First-principles data

## dehydrated amorphous SiO₂ surface exposing strained silicon atoms and bearing 1.4 free OH groups per square nanometer, surface Si atom (bonded to 4 O, and to S of the adsorbate; 1.5 Å below the adsorbate-free surface's top heavy atom) beside intact adsorbed BuSH, coverage 0.69 per nm²
r²SCAN+rVV10 results
remark: one small patch, and a learned potential made the glass; the surface is metastable, as it has a lower form
shortest bond length Si-O: 1.69 Å
longest bond length Si-O: 1.73 Å
bond length Si-S (to the adsorbate): 2.34 Å